Formula  Space group  Case  Method  Remark  Result
Pd7Si (palladium silicide)  Fm-3m, No. 225  -  DFT-PBEsol  -  volume per atom 14.3 Å³/atom
SrMgAg5  I-4m2  +1% biaxial strain in the (001) plane, other dimensions held  DFT-r2SCAN  -  D(E) averaged from about 0.2 eV below to about 0.2 eV above EF 0.364 states/eV per atom; strain-induced change in total energy 1.940 meV atom⁻¹; average in-plane stress (tensile positive) 1.481 GPa
FeSn5  I4/mcm  -  DFT-r2SCAN  -  total magnetic moment per atom 0.40 μ_B/atom
Sc-Pd-Ga compound ScPd2Ga4  R-3m, No. 166  [11-20] axis strained uniaxially by +1%  DFT-HSE06  -  theoretical energy gap 0.00 eV
Ag3Ga2InSeS5  P1, No. 1  -  PET-OMat-S (machine-learned potential)  without LO-TO splitting  ω_max(Γ) 341 cm⁻¹
CuCd2GaTe4 (copper cadmium gallium telluride)  Pmn21, No. 31  -  DFT-r2SCAN  -  density ρ 5.786 g/cm³; mean nearest-neighbor separation 2.658 angstrom; a 8.818 angstrom; b 7.729 angstrom; lattice parameter c 7.315 angstrom; mean distance between the tellurium site and the 4 closest atoms 2.729 angstrom
Y2MnZrS6 (yttrium manganese zirconium sulfide)  R3, No. 146  (10-10) plane strained biaxially by -0.8%  DFT-HSE06  -  total magnetic moment per atom 0.50 μ_B/atom
Sr-Cd-Bi compound Sr9Cd4Bi9  Pbam, No. 55  (010) plane strained biaxially by +2%  optB88-vdW  -  volume per atom 37.0 Å³/atom
BaPb5ZrO8 (barium lead zirconium oxide)  Immm, No. 71  -  DFT-HSE06  -  density ρ 8.349 g/cm³; mean nearest-neighbor separation 2.374 angstrom; a 7.228 angstrom; b 7.392 angstrom; lattice parameter c 10.37 angstrom; mean distance between the lead site and the 6 closest atoms 2.608 angstrom
Ca3CdNb2O9 (calcium cadmium niobium oxide)  P-3m1, No. 164  -  DFT-HSE06  -  theoretical energy gap 4.34 eV
La6UO12 (lanthanum uranium oxide)  R-3, No. 148  (0001) plane strained biaxially by +1.5%  v2-sregTM  -  theoretical direct band gap 1.989 eV
LaOH  R-3m, No. 166  -  GAM  -  ΔHf -1.94 eV/atom
C18H15NO2  P21, No. 4  -  DFT (LDA)  -  electron effective mass m* 2.78 m0
C4H6Se2  P21/c  -  DD-RSH-CAM  -  theoretical energy gap 3.40 eV
Ni2SSe  P-4m2  on the lattice of Pt2SSe  DFT-PBEsol  -  D(E) averaged from about 0.2 eV below to about 0.2 eV above EF 0.968 states/eV per atom; mean carrier speed at the Fermi energy 1.438 10⁵ m/s; spin polarization P close to the Fermi level -14.79 %
K2PdHg2Cl8 (potassium palladium mercury chloride)  C2/m, No. 12  (100) plane strained biaxially by -1.5%  sX-LDA  -  theoretical energy gap 3.33 eV